Computed values

rhombohedral NbCrCN(11-20) surface [R3m], 9.2 Å thick by HSE06 hybrid DFT → calculated band gap 0.00 eV
rhombohedral RhTeS2(11-20) surface [R-3m], 7.1 Å thick by r2SCAN+D3(BJ)-ATM+SOC → calculated band gap 0.00 eV